Calculated properties

Crystal & Space group & Theory & Remark & Piezoelectric stress constant (e$_{15}$) [C/m²] & Piezoelectric stress constant (e$_{24}$) [C/m²] & Piezoelectric stress constant (e$_{31}$) [C/m²] & Piezoelectric stress constant (e$_{32}$) [C/m²] & Piezoelectric stress constant (e$_{33}$) [C/m²] \\
\hline
ZnBeS2 & Pmn21 & DFT (r2SCAN) & signs depend on the cell's orientation & 0.07 & 0.02 & 0.02 & -0.04 & -0.02 \\